Pb-doped GaN (P63mc, 6.25% of Ga sites substituted, 2.7×10²¹ cm⁻³), periodic neutral impurities, r2SCAN lattice of the undoped host, spin-orbit coupling neglected by TASK on r2SCAN geometries (remark: not checked against measurements; its carriers are neither clearly free nor bound) => computed majority-channel Pb s gap-level centroid, E − E_VBM 2.65 eV, computed lower edge of the majority-spin Pb s in-gap level relative to the valence band maximum 2.45 eV, computed top of the majority-spin Pb s level in the gap above the valence band edge 2.88 eV, occupation of the in-gap Pb s level in the majority-spin channel 76 %, Pb-projected weight of the majority-spin Pb s level within the bandgap 33 %
Pb-substituted InGaZnO4 (R3m, 11.1% of the In sublattice, 1.4×10²¹ cm⁻³), layered Ga/Zn ordering, periodically repeated neutral impurities, r2SCAN lattice of the pure host crystal, spin-orbit coupling not included by r²SCAN (remark: not checked against measurements; its carriers are neither clearly free nor bound) => computed majority-channel Pb s gap-level centroid, E − E_VBM 1.46 eV, computed lower edge of the majority-spin Pb s in-gap level relative to the valence band maximum 1.35 eV, computed top of the majority-spin Pb s level in the gap above the valence band edge 1.53 eV, occupation of the in-gap Pb s level in the majority-spin channel 96 %, Pb-projected weight of the majority-spin Pb s level within the bandgap 34 %